r2SCAN gives CaCuO₂ (P4/mmm) (ε_[110] = +0.75%, uniaxial) an average volume per atom of 11.7 Å^3/atom. MACE-MPA-0 (machine-learned potential) gives Li₂NaTa₃O₉ (P3̄m1) an average volume per atom of 12.6 Å^3/atom.